Compound  Symmetry  Case  Method  Remark  Result
LaGe₃  P6₃/mmc  -  PBEsol+SOC  doubtful  mean density of states in a window of roughly ±0.2 eV centred on EF 0.370 states/eV per atom
Sc₃S₄  C2/m  -1.5% equibiaxial strain in (010)  TM  -  mean density of states in a window of roughly ±0.2 eV centred on EF 0.294 states/eV per atom
Zr6CSb  R-3  -  DFT-PBEsol  -  mean density of states in a window of roughly ±0.2 eV centred on EF 0.776 states/eV per atom; Voigt–Reuss–Hill shear modulus 51.08 GPa; E_VRH 132.9 GPa; elastic constant C11 178.7 GPa; elastic constant C12 65.86 GPa; elastic constant C13 79.12 GPa
WMo₂Ni₂  I4mm  -1.6% strain applied along the [001] axis  WC  -  mean density of states in a window of roughly ±0.2 eV centred on EF 0.349 states/eV per atom
FeTi₂Si₂  P4/mbm  (100) plane strained biaxially by +1.5%, remaining dimensions unchanged  DFT-PBEsol  -  mean density of states in a window of roughly ±0.2 eV centred on EF 0.623 states/eV per atom; DOS spin polarization near EF -11.78 %; largest local magnetic moment (spin contribution) 0.948 μ_B; mean in-plane normal stress in the tension-positive convention 5.651 GPa
Ti4InN2S  P-6m2  -  vdW-DF-cx  -  mean density of states in a window of roughly ±0.2 eV centred on EF 0.526 states/eV per atom
PtGe₃Ni₂Si₃  Amm2  P = 12 GPa  BLYP  doubtful  mean density of states in a window of roughly ±0.2 eV centred on EF 0.360 states/eV per atom
Pt₆AgAu  P4/mmm  -3% equibiaxial strain in (001)  DFT-r2SCAN  -  mean density of states in a window of roughly ±0.2 eV centred on EF 0.924 states/eV per atom; mean in-plane normal stress in the tension-positive convention -7.614 GPa
Cr8InGa  P4/m  -  AM05  -  mean density of states in a window of roughly ±0.2 eV centred on EF 0.290 states/eV per atom; largest local magnetic moment (spin contribution) 1.126 μ_B
AuGe₄  Ccce  -  DFT-HSE06  -  mean density of states in a window of roughly ±0.2 eV centred on EF 0.329 states/eV per atom
La₄PtCu₂Pd  Pmm2  -  DFT-r2SCAN  -  mean density of states in a window of roughly ±0.2 eV centred on EF 0.903 states/eV per atom
Co₂AgCuAl₆  P3m1  P = 3 GPa  r²SCAN-L  -  mean density of states in a window of roughly ±0.2 eV centred on EF 0.354 states/eV per atom
CoWAs₂  P6₃/mmc  -  DFT-r2SCAN  -  mean density of states in a window of roughly ±0.2 eV centred on EF 0.498 states/eV per atom; Voigt–Reuss–Hill shear modulus 108.3 GPa; E_VRH 273.6 GPa; elastic constant C11 295.9 GPa; elastic constant C12 121.4 GPa; elastic constant C13 141.0 GPa
K₂FeRuO₆  R3m  -0.5% strain applied along the [0001] axis  DFT-PBEsol  -  mean density of states in a window of roughly ±0.2 eV centred on EF 0.348 states/eV per atom; DOS spin polarization near EF -23.98 %; largest local magnetic moment (spin contribution) 1.159 μ_B; E(ε) − E(0) 0.148 meV atom⁻¹; axial stress under uniaxial loading (tensile positive) -0.333 GPa
LaCuSn2  Cmcm  -  MS-PBEl  -  mean density of states in a window of roughly ±0.2 eV centred on EF 0.277 states/eV per atom
FeNb₂Ga₂  P4/mbm  -  optB88-vdW  -  mean density of states in a window of roughly ±0.2 eV centred on EF 0.566 states/eV per atom; DOS spin polarization near EF 14.25 %; largest local magnetic moment (spin contribution) 2.222 μ_B